Calculated properties

adsorbate-free Cu(111) against non-crystalline Si3N4 with 4.3 NH2 and 4.3 NH per square nanometre, initial uptake of HfCl4 after the inhibitor pivalic acid (100 Pa; a full layer wherever it stays), gas-phase precursor at a pressure of 10 Pa by transition-state theory on rev-vdW-DF2//r2SCAN+rVV10 (no better than guessing on published processes) (remark: this method missed its lab check on sticking probabilities; first steps on ideal surfaces, not a film's selectivity; one patch of a glass that a learned potential made; the limits are for a further step that takes 1 s or no time; the slab has a lower form; this approach missed its lab check on selectivity; uptake on Cu(111) is rough; uptake on Si3N4 may be too low) → lower bound on log10(r_uptake on Cu(111) / r_uptake on Si3N4) at 150 °C 29.1, lower bound on log10(r_uptake on Cu(111) / r_uptake on Si3N4) at 250 °C 23.8, lower bound on log10(r_uptake on Cu(111) / r_uptake on Si3N4) at 350 °C 20.2, upper limit of log10(R_Cu(111)/R_Si3N4) for uptake at 150 °C 36.4, upper limit of log10(R_Cu(111)/R_Si3N4) for uptake at 250 °C 30.0, upper limit of log10(R_Cu(111)/R_Si3N4) for uptake at 350 °C 25.6